According to DFT-PBEsol, the SiGe(11$\bar{2}$0) surface (P3m1) (3.9-Å-thick slab passivated with hydrogen) has a nucleus-to-nucleus film thickness excluding hydrogen atoms of 1.991 angstrom and a minimum interatomic distance excluding H atoms of 2.343 angstrom.
According to DFT-PBEsol, the (010) surface of GeSi5 (Imm2) (17.4 Å film, hydrogen-capped) has a nucleus-to-nucleus film thickness excluding hydrogen atoms of 15.48 angstrom and a minimum interatomic distance excluding H atoms of 2.346 angstrom.
At the DFT-PBEsol level, the (111) surface of diamond cubic Si (Fd-3m) (18.8 Å film, hydrogen-capped) shows a nucleus-to-nucleus film thickness excluding hydrogen atoms of 16.43 angstrom and a minimum interatomic distance excluding H atoms of 2.348 angstrom.
At the DFT-PBE level, the (110) surface of 3C-SiC (F-43m) (10.9 Å film, hydrogen-capped) shows a nucleus-to-nucleus film thickness excluding hydrogen atoms of 9.259 angstrom and a minimum interatomic distance excluding H atoms of 1.875 angstrom.
According to DFT-r2SCAN, the diamond-cubic Ge(110) surface (6.1-Å-thick slab passivated with hydrogen) has a nucleus-to-nucleus film thickness excluding hydrogen atoms of 3.926 angstrom and a minimum interatomic distance excluding H atoms of 2.436 angstrom.
At the DFT-PBEsol level, the (11-20) surface of Ge3Si (P3m1) (11.8 Å film, hydrogen-capped) shows a nucleus-to-nucleus film thickness excluding hydrogen atoms of 9.921 angstrom and a minimum interatomic distance excluding H atoms of 2.393 angstrom.
At the DFT-PBE level, the SnSiGe$_{2}$(110) surface (I$\bar{4}$2d) (8.3-Å-thick slab passivated with hydrogen) shows a nucleus-to-nucleus film thickness excluding hydrogen atoms of 6.415 angstrom and a minimum interatomic distance excluding H atoms of 2.403 angstrom.
According to DFT-r2SCAN, the SnGe$_{3}$(10$\bar{1}$0) surface (P$\bar{3}$m1) (14.4-Å-thick slab passivated with hydrogen) has a nucleus-to-nucleus film thickness excluding hydrogen atoms of 13.40 angstrom and a minimum interatomic distance excluding H atoms of 2.433 angstrom.
According to DFT-PBEsol, the (001) surface of alpha-Sn (Fd-3m) (13.1 Å film, hydrogen-capped) has a nucleus-to-nucleus film thickness excluding hydrogen atoms of 11.30 angstrom and a minimum interatomic distance excluding H atoms of 2.807 angstrom.